Computed values

Q: What does harmonic transition-state theory on r2SCAN+rVV10//rev-vdW-DF2 give for the reaction of Al(N(CH3)2)3* with CuI* to form Al(N(CH3)2)3I* and Cu* on aluminum-terminated θ-CuAl2(001) (remark: the same calculation in rev-vdW-DF2 missed its lab check on barriers; the saddle is only one stage's, and another may be higher; DFT didn't follow the whole path)?
A: The log10 of the forward rate constant in s⁻¹ (200 °C, per site at unit coverages) is -4.5, the log10 of the forward rate constant in s⁻¹ (300 °C, per site at unit coverages) is -1.7 and the log10 of the forward rate constant in s⁻¹ (400 °C, per site at unit coverages) is 0.3.

Task: estimate the harmonic transition-state theory on rev-vdW-DF2 result for the surface reaction RhCl(CO)2(ads) + Si(ads) → Rh(CO)2(ads) + SiCl(ads) on Rh(111) bearing 9.9 preadsorbed Si per nm² (1.01 nm² cell) (remark: this method missed its lab check on clean surfaces' barriers; a pose with a barely broken bond is lower; an adsorbed state may be short-lived; it may split as it lands; the surface itself rearranges; the path may rise further; only an estimate, as no saddle converged; may be too fast, as any rise to the separated fragments isn't counted).
Answer: log10 of the forward rate constant in s⁻¹ (200 °C, per site at unit coverages) 13.0, log10 of the forward rate constant in s⁻¹ (300 °C, per site at unit coverages) 13.1 and log10 of the forward rate constant in s⁻¹ (400 °C, per site at unit coverages) 13.1

Task: estimate the harmonic transition-state theory on optB88-vdW//rev-vdW-DF2 result for the reaction AlH2(iPr-amd)* → AlH2* + iPr-amd* on Cu(111) (iPr-amd: N,N'-diisopropylacetamidinate) (remark: the same calculation in rev-vdW-DF2 missed its lab check on barriers; only an estimate, as no saddle converged).
Answer: log10 of the forward rate constant in s⁻¹ (200 °C) -9.3, log10 of the forward rate constant in s⁻¹ (300 °C) -5.8, log10 of the forward rate constant in s⁻¹ (400 °C) -3.3, log10 of the backward rate constant in s⁻¹ (300 °C, per site at unit coverages) 6.1 and log10 of the reaction probability per collision from the gas (300 °C) -8.4

Q: What does harmonic transition-state theory on optB88-vdW//rev-vdW-DF2 give for IrCl3* + H* -> IrCl2* + HCl* on Ir (111) (remark: the same calculation in rev-vdW-DF2 missed its lab check on barriers; only an estimate, as no saddle converged)?
A: The log10 of the forward rate constant in s⁻¹ (200 °C, per site at unit coverages) is 3.6, the log10 of the forward rate constant in s⁻¹ (300 °C, per site at unit coverages) is 5.4 and the log10 of the forward rate constant in s⁻¹ (400 °C, per site at unit coverages) is 6.7.

Q: What does harmonic transition-state theory on RPBE//rev-vdW-DF2 give for the elementary step AlCl3* + * → AlCl2* + Cl* on Ru(0001) (remark: it probably has a faster way to split; no saddle, as the path falls straight to the products)?
A: The log10 of the forward rate constant in s⁻¹ (200 °C) is 12.4, the log10 of the forward rate constant in s⁻¹ (300 °C) is 12.4, the log10 of the forward rate constant in s⁻¹ (400 °C) is 12.4, the log10 of the backward rate constant in s⁻¹ (300 °C, per site at unit coverages) is 9.9 and the log10 of the reaction probability per collision from the gas (300 °C) is 0.0.

Q: What does harmonic transition-state theory on rev-vdW-DF2 give for the reaction Ru(Me-amd)2(CO)2* → Ru(CH3NC(CH3)NCH2)(Me-amd)(CO)2* + H* on Ru/Si-terminated CsCl-type RuSi(110) (Me-amd: N,N'-dimethylacetamidinate) (remark: this method missed its lab check on barriers; no saddle, and the path may rise further)?
A: The log10 of the forward rate constant in s⁻¹ (200 °C) is 6.7, the log10 of the forward rate constant in s⁻¹ (300 °C) is 7.7, the log10 of the forward rate constant in s⁻¹ (400 °C) is 8.4, the log10 of the backward rate constant in s⁻¹ (300 °C, per site at unit coverages) is -3.6 and the log10 of the reaction probability per collision from the gas (300 °C) is -3.6.

Task: estimate the harmonic transition-state theory on r2SCAN+rVV10//rev-vdW-DF2 result for the reaction C2H5* → C2H4* + H* on Mo(111) (remark: the same calculation in rev-vdW-DF2 missed its lab check on barriers).
Answer: log10 of the forward rate constant in s⁻¹ (200 °C) 8.2, log10 of the forward rate constant in s⁻¹ (300 °C) 9.0, log10 of the forward rate constant in s⁻¹ (400 °C) 9.6 and log10 of the backward rate constant in s⁻¹ (300 °C, per site at unit coverages) 4.8

Task: estimate the harmonic transition-state theory on r2SCAN+rVV10//rev-vdW-DF2 result for dissociation of adsorbed SiH2 into SiH* and H* on Si-terminated t-MoSi2(112) (tetragonal) (remark: the same calculation in rev-vdW-DF2 missed its lab check on barriers; the surface itself rearranges; no saddle, as the path falls straight to the products).
Answer: log10 of the forward rate constant in s⁻¹ (200 °C) 6.7, log10 of the forward rate constant in s⁻¹ (300 °C) 7.7, log10 of the forward rate constant in s⁻¹ (400 °C) 8.4 and log10 of the backward rate constant in s⁻¹ (300 °C, per site at unit coverages) 5.3

Task: estimate the harmonic transition-state theory on rev-vdW-DF2 result for formation of cyclo[CH2CH2CH2CH2CHCH]* and H* from cyclo[CH2CH2CH2CH2CH2CH]* on the TiN(100) facet with N/Ti termination (remark: this method missed its lab check on barriers).
Answer: log10 of the forward rate constant in s⁻¹ (200 °C) 2.6, log10 of the forward rate constant in s⁻¹ (300 °C) 4.4, log10 of the forward rate constant in s⁻¹ (400 °C) 5.8 and log10 of the backward rate constant in s⁻¹ (300 °C, per site at unit coverages) 8.0

Task: estimate the harmonic transition-state theory on optB88-vdW//rev-vdW-DF2 result for SiH2Cl* dissociation to SiH2* and Cl* on NiSi(010) with mixed Ni/Si termination (indexed with b < a < c) (remark: the same calculation in rev-vdW-DF2 missed its lab check on barriers).
Answer: log10 of the forward rate constant in s⁻¹ (200 °C) 11.7, log10 of the forward rate constant in s⁻¹ (300 °C) 11.8, log10 of the forward rate constant in s⁻¹ (400 °C) 11.8 and log10 of the backward rate constant in s⁻¹ (300 °C, per site at unit coverages) 6.2

Task: estimate the harmonic transition-state theory on optB88-vdW//rev-vdW-DF2 result for TiBr2* + H* → TiBr* + HBr* on the Si-terminated TiSi(210) surface (b < c < a) (remark: the same calculation in rev-vdW-DF2 missed its lab check on barriers; the saddle is mainly another motion than the bond's breaking).
Answer: log10 of the forward rate constant in s⁻¹ (200 °C, per site at unit coverages) -12.8, log10 of the forward rate constant in s⁻¹ (300 °C, per site at unit coverages) -8.0, log10 of the forward rate constant in s⁻¹ (400 °C, per site at unit coverages) -4.6 and log10 of the backward rate constant in s⁻¹ (300 °C, per site at unit coverages) 11.3

Q: What does harmonic transition-state theory on r2SCAN+rVV10//rev-vdW-DF2 give for the reaction CH3N* → CH2N* + H* on Si-terminated tetragonal WSi2(112) (remark: the same calculation in rev-vdW-DF2 missed its lab check on barriers; the surface itself rearranges)?
A: The log10 of the forward rate constant in s⁻¹ (200 °C) is -0.4, the log10 of the forward rate constant in s⁻¹ (300 °C) is 2.0, the log10 of the forward rate constant in s⁻¹ (400 °C) is 3.7 and the log10 of the backward rate constant in s⁻¹ (300 °C, per site at unit coverages) is 0.8.